Computed values

Crystal	Case	Theory	Remark	+1/0 transition level above the VBM of bixbyite In₂O₃ [eV]
N on O's site with added H near the interface of amorphous Al2O3 on bixbyite In2O3(001)	0.1 Å into the bixbyite In2O3 from interface 1	TASK	one site in one model; one charge is only metastable; the passivant doesn't stay bonded at the defect; the same calculation in HSE06 missed its lab check	-0.15